Simulation summary

We ran GGA-PBEsol on MnP4 (I4/mmm) (started as Immm) (remark: not the ground state) and found that its mass density is 4.174 g/cm3, its average nearest-neighbour interatomic distance is 2.209 Å, its lattice constant a is 5.361 Å, its cell parameter along the c axis is 4.950 Å and its min. NN distance for Mn is 2.209 Å. In experiments on MnP4 (monoclinic 8-layer (8L), C2/c), the density is 4.082 g/cm³ (298 K, X-ray density).
When NaLiTa2O6 (R3) is calculated with MACE-MPA-0 (machine-learned potential), the formation energy is -2.83 eV/atom.
We ran GGA-PBE on MgLu2TiO6 (P4/mmm) (remark: doubtful: it includes the strain energy of another functional's geometry) and found that its formation energy is -2.78 eV/atom.
We ran GGA-PBEsol on LuInTa2O8 (P2) (+3% biaxial strain in the (001) plane) and found that its cell volume per atom is 12.7 Å³/atom.
We ran GGA-PBEsol on MoSiC2 (P3m1) and found that its DOS within ~0.2 eV of EF is 0.425 states/eV per atom.
When Ge7Si3 (R3m) (at 2 GPa) is calculated with GFN1-xTB (tight binding), the calculated VBM–CBM gap is 0.16 eV.
We ran GGA-PBE on Fe6AlSbN2 (I-42m) (on the lattice of Fe6AlAsN2) (remark: doubtful: the cell's symmetry or starting geometry may have kept it from a lower structure) and found that its average nearest-neighbour interatomic distance is 2.011 Å and its ⟨d⟩ from the Sb site to its 8 NNs is 2.636 Å.
When a sheet of GeSe2 (+3.2% biaxial strain in its plane) is calculated with r²SCAN, the E_vac − E_CBM is 5.90 eV.